[LDA] PtGeS [Pca21], (100) surface, 11.7 Å film (remark: doubtful: it includes the strain energy of another functional's geometry): E_surf = 1.42 J/m²
[WC] CdAs2(0 0 1) surface [P41212], 5.1 Å film (remark: doubtful: it includes the strain energy of another functional's geometry): E_surf = 0.33 J/m²
[r2SCAN] MnFe2Ni2 [R-3m], (0001) surface, 12.0 Å film: E_surf = 2.35 J/m²
[PBEsol] Ta2WMo6(0 0 1) surface [C2/m], 9.8 Å film: E_surf = 3.46 J/m²